Simulation summary

Hf(NH₂)F₄* → Hf(NH₂)F₃* + F* on Hf/N-terminated HfN(100) by harmonic transition-state theory on optB88-vdW//rev-vdW-DF2 (remark: the same calculation in rev-vdW-DF2 missed its lab check on barriers) -> log10 of the forward rate constant in s⁻¹ (200 °C) -1.3, log10 of the forward rate constant in s⁻¹ (300 °C) 1.1, log10 of the forward rate constant in s⁻¹ (400 °C) 2.9, log10 of the backward rate constant in s⁻¹ (300 °C, per site at unit coverages) 5.3
decomposition of Mo(CO)₆* to Mo(CO)₅* + CO* on t-MoSi₂(112) with Si termination and a precoverage of 3.6 N(CH₃)₂/nm², 1.65 nm² cell by harmonic transition-state theory on r2SCAN+rVV10//rev-vdW-DF2 (remark: the same calculation in rev-vdW-DF2 missed its lab check on clean surfaces' barriers; may be too fast, as any rise to the separated fragments isn't counted) -> log10 of the forward rate constant in s⁻¹ (200 °C) -4.3, log10 of the forward rate constant in s⁻¹ (300 °C) -2.0, log10 of the forward rate constant in s⁻¹ (400 °C) -0.4, log10 of the reaction probability per collision from the gas (300 °C, if the layer doesn't block it) -14.8
reaction Ir(MeCp)(chd)* → Ir(MeCp)* + chd* on Ir(211) precovered with 1.6 (MeCp) per nm², 1.82 nm² cell, chd: 1,3-cyclohexadiene by harmonic transition-state theory on RPBE//rev-vdW-DF2 (remark: an adsorbate's ring lies on the surface, and has nearly left its metal; may be too fast, as any rise to the separated fragments isn't counted; the reactant is unbound in this method, so this means little) -> log10 of the forward rate constant in s⁻¹ (200 °C) 3.3, log10 of the forward rate constant in s⁻¹ (300 °C) 5.1, log10 of the forward rate constant in s⁻¹ (400 °C) 6.4
HCHO* → HCO* + H* step on rhodium(111) carrying 2.5 preadsorbed N,N'-dimethylacetamidinate (Me-amd) ligands per nm², 1.57 nm² cell, Me-amd: N,N'-dimethylacetamidinate by harmonic transition-state theory on RPBE//rev-vdW-DF2 -> log10 of the forward rate constant in s⁻¹ (200 °C) 13.0, log10 of the forward rate constant in s⁻¹ (300 °C) 13.1, log10 of the forward rate constant in s⁻¹ (400 °C) 13.1, log10 of the backward rate constant in s⁻¹ (300 °C, per site at unit coverages) 6.9
the reaction Si2H6* → 2 SiH3* on Mo(110) precovered with 3.6 Br per nm², 1.12 nm² cell by harmonic transition-state theory on optB88-vdW//rev-vdW-DF2 (remark: the same calculation in rev-vdW-DF2 missed its lab check on clean surfaces' barriers; an adsorbate has partly split; it may split as it lands; the barrier may be far too high, as the path may not begin at the reactant's lowest pose; only an estimate, as no saddle converged) -> log10 of the forward rate constant in s⁻¹ (200 °C) 8.8, log10 of the forward rate constant in s⁻¹ (300 °C) 9.5, log10 of the forward rate constant in s⁻¹ (400 °C) 10.0
the reaction HCOOH* → HCO* + OH* on Ru(0001) precovered with 2.9 PF3 per nm², 1.02 nm² cell by harmonic transition-state theory on RPBE//rev-vdW-DF2 -> log10 of the forward rate constant in s⁻¹ (200 °C) 4.1, log10 of the forward rate constant in s⁻¹ (300 °C) 5.5, log10 of the forward rate constant in s⁻¹ (400 °C) 6.5, log10 of the backward rate constant in s⁻¹ (300 °C, per site at unit coverages) 6.2
loss of one H atom from adsorbed CH₃NN to the Pt(111) surface, leaving CH₂NN* and H* by harmonic transition-state theory on r2SCAN+rVV10//rev-vdW-DF2 (remark: the same calculation in rev-vdW-DF2 missed its lab check on barriers) -> log10 of the forward rate constant in s⁻¹ (200 °C) 2.9, log10 of the forward rate constant in s⁻¹ (300 °C) 4.5, log10 of the forward rate constant in s⁻¹ (400 °C) 5.7, log10 of the backward rate constant in s⁻¹ (300 °C, per site at unit coverages) 4.4
reaction H2* + I* → HI* + H* on Sc/Si-terminated ScSi(010) (axes c < a < b) by harmonic transition-state theory on optB88-vdW//rev-vdW-DF2 (remark: the same calculation in rev-vdW-DF2 missed its lab check on barriers) -> log10 of the forward rate constant in s⁻¹ (200 °C, per site at unit coverages) -8.5, log10 of the forward rate constant in s⁻¹ (300 °C, per site at unit coverages) -5.0, log10 of the forward rate constant in s⁻¹ (400 °C, per site at unit coverages) -2.6, log10 of the backward rate constant in s⁻¹ (300 °C, per site at unit coverages) 12.1